compound; case; functional; remark; result
gaseous RhBr(CO)⁺; doublet, cation of: bromo(carbonyl)rhodium; ωB97X-D3(BJ); -; "interatomic distance d(Rh-Br) 2.309 Å; interatomic distance d(Rh-C) 1.879 Å; θ(Br–Rh–C) 88 degrees"
gaseous RhBr2⁺; triplet, cation of: rhodium dibromide; ωB97X-D3(BJ); a ground state's spin is unsure; "Rh(center)–Br(ligand) distance 2.236 Å; θ(Br–Rh–Br) 92 degrees"
gaseous RhBr(CO)2; name: bromodicarbonylrhodium; ωB97X-D3(BJ); -; "interatomic distance d(Rh-Br) 2.373 Å; shortest center-to-ligand Rh-C distance 1.806 Å; longest center-to-ligand Rh–C distance 1.878 Å; smallest angle subtended at rhodium by its bromine and carbon neighbours 98 degrees; ∠(Br–Rh–C)_max 173 degrees; θ(C–Rh–C) 90 degrees"
gaseous RhBr(CO)2⁻; doublet, anion of: bromodicarbonylrhodium; ωB97X-D3(BJ); -; "interatomic distance d(Rh-Br) 2.518 Å; Rh(center)–C(ligand) distance 1.846 Å; smallest angle subtended at rhodium by its bromine and carbon neighbours 131 degrees; ∠(Br–Rh–C)_max 135 degrees; θ(C–Rh–C) 93 degrees"